Calculated properties

1. added helium atom in amorphous Ta2N, in one cell, at the highest saddle of the easiest endless path, with nearby atoms Ta 1.91, Ta 1.95, N 2.13, Ta 2.21 Å away: r2SCAN (remark: a learned potential made the glass; no mode is imaginary here, as the unstable one also moves the host) vibrational frequency ν_min of He (lowest of 3 modes, fixed host) 400 cm-1, frequency of the second-lowest of the three helium vibrational modes with the host held fixed 544 cm-1, ω_max of the three He vibrational modes in the frozen-host approximation 773 cm-1